Simulation summary

At the mBJ level, K1 Rh1 Se2 (R3̄m) (-2% uniaxial strain along [0001]) shows a CBM effective mass of 0.44 m0.
At the GGA-PBEsol level, PtCu5Al4 (P3m1) (-3.6% biaxial strain in the (0001) plane) shows a strain energy E_s of 33.62 meV per atom and a mean biaxial stress (tension positive) of -12.23 GPa.
According to HSE06+D3, Cl2 Cr1 O2 (P2₁) (at 1.5 GPa) has a mean atomic volume of 19.9 A^3/atom.
According to sX-LDA, As1 In3 S3 (Cm) has a strong-absorption onset (α = 10 μm⁻¹) of 2.603 eV, a 589 nm reflectivity of 23.60 %, a refractive index n (λ = 589 nm) of 2.863, an Im(ñ) at 589 nm of 0.257, a refractive index n (λ = 193 nm) of 1.854 and an Im(ñ) at 193 nm of 1.965.
According to r²SCAN+rVV10, C2 Ce1 Fe1 (Cc) (remark: doubtful: it includes the strain energy of another functional's geometry) has an E_form of -0.27 eV atom⁻¹.
According to r²SCAN, In4 Ni8 Sc1 Ti2 Zr1 (I4/mmm) (on the lattice of ZrScTi2Ni8Al4) has an average nearest-neighbour interatomic distance of 2.553 Å and an avg. 1NN shell distance (In site) of 2.687 Å.
According to LDA, Hg2 Te3 Zn1 (Immm) (on the lattice of Cd2ZnTe3) has a DOS near E_F (about ±0.2 eV) of 0.548 states/eV per atom.
At the PET-OMat-S (machine-learned potential) level, Ag2 S3 Si1 (Cc) shows a bulk modulus K of 52 GPa.
According to GGA-PBEsol, Ba2 Mn1 O3 (P3̄m1) (at 4 GPa) has a maximum local spin moment of 4.306 Bohr magnetons.
According to SevenNet-l3i5 (machine-learned potential), ordered Ba₀.₅Sr₁.₅Mg₂Bi₂S (Amm2) (remark: without LO-TO splitting) has a highest Γ-point phonon frequency of 401 cm-1.
At the HSE level, W5Co2Ni5 (C2/m) (remark: doubtful: it includes the strain energy of another functional's geometry) shows an E_form of 0.34 eV atom⁻¹.
According to GGA-PBEsol, Ga4 Ir1 Rh1 (P4/mmm) has a mean atomic volume of 16.7 A^3/atom.
According to SevenNet-l3i5+D3(BJ) (machine-learned potential), Au2 K2 Se4 Ti1 (C222) has a mean atomic volume of 26.2 A^3/atom.
At the SevenNet-l3i5 (machine-learned potential) level, NbCuCo (P63/mmc) (remark: doubtful: it relaxed to a cell whose proportions differ from the given one's by over 8%) shows a mean atomic volume of 13.7 A^3/atom.
According to r²SCAN, Mo1 Nb1 Si1 (Pnma) (at 15 GPa) has a DOS near E_F (about ±0.4 eV) of 0.603 states/eV per atom.
At the r²SCAN level, As1 Pd1 Sb1 Sr1 Zn1 (P4/nmm) shows a crystallographic density D_x of 6.792 g/cm^3, an average nearest-neighbour interatomic distance of 2.789 Å, a lattice constant a of 4.674 Å, a c-axis lattice parameter of 10.21 Å and an average distance from the Zn site to its 5 nearest neighbors of 2.602 Å.
According to MVS, Fe2 Np1 Si2 (I4/mmm) (remark: doubtful) has a total magnetic moment per atom of 0.19 μ_B/atom.
According to GGA-PBEsol, Ge1 Ni8 (I4/mmm) has a DOS near E_F (about ±0.2 eV) of 1.331 states/eV per atom, a spin polarization around the Fermi energy of -49.23 % and a maximum local spin moment of 0.357 Bohr magnetons.
According to GGA-PBEsol, Cu2 Nb1 (I4/mmm) has a theoretical VBM–CBM gap of 0.00 eV.
According to WC, Cd1 Rh7 (Fm3̄m) (on the lattice of Rh7In) has a DOS near E_F (about ±0.2 eV) of 1.262 states/eV per atom.
According to PET-OMat-S (machine-learned potential), BaAgSi6 (P4/mmm) (remark: without LO-TO splitting) has a highest Γ-point phonon frequency of 392 cm-1.
According to PET-OMat-S (machine-learned potential), PdCo2PtIn2 (P3m1) has an elastic stiffness constant C11 of 197.8 GPa, an elastic stiffness constant C12 of 105.5 GPa, an elastic stiffness constant C13 of 79.04 GPa, an elastic stiffness constant C33 of 236.8 GPa and an elastic stiffness constant C44 of 24.90 GPa.
At the GGA-PBEsol level, Cd1 O6 Se1 Ti1 (P3̄1c) shows a mean atomic volume of 11.5 A^3/atom.
According to HSE, Ga2 O6 Sn1 Zn1 (R3) (+3% uniaxial strain along [11-20], other dimensions held) has a CBM effective mass of 0.23 m0.